[TASK] interstitial O near the interface of SiO2 on Si(110), 7.9 Å into the Si from interface 1, bonded to 2 Si at charge 0 (remark: one site in one model; shallow levels aren't counted): thermodynamically stable charge state across the entire band gap of Si = 0.00 e
[HISS] nitrogen vacancy near the Si₄O₅N₂/Si(001) interface, d = 1.9 Å from interface 2 into a-Si₄O₅N₂, local coordination 3 × Si (remark: one site in one model; shallow levels aren't counted; the defect moves or rebonds away from this site): thermodynamically stable charge state across the entire band gap of Si = 1 e